compound, functional, newly formed Hf–H bond distance in product 1 [Å], Mayer bond order (MBO) of the newly formed Hf–H bond in the first product, Hirshfeld charge of Hf in the first product [e], Ge–F internuclear separation for the new bond in the second-listed product [Å], Mayer bond order of the new Ge-F bond in the second product, Ge Hirshfeld charge (product 2) [e]
gas-phase ligand-exchange reaction HfF4 + GeH4 → HfHF3 + GeH3F, ωB97X-D3(BJ), 1.85, 0.97, 0.96, 1.75, 0.92, 0.41